Simulation summary

Within DFT-HSE06, Si hopping along Si⁰-Si³⁺-O at a Si(110)/SiO2 interface, model D (entry 18: Si-Si 2.36 Å, Si-O-Si 129°) is found to have a ΔEf referenced to the same atom in the Si crystal of 2.59 eV, an energy after the jump minus energy before of 0.510 eV and a diffusion barrier of 1.60 eV.